formula & space group & system & method & donor depth below E$_c$ [eV] \\
\hline
BaCdSiTe$_4$ & Ama2, #40 & Cd vacancy defect (Vac$_{Cd}$) & r2SCAN+rVV10, against HSE06's band edges & 1.07 \\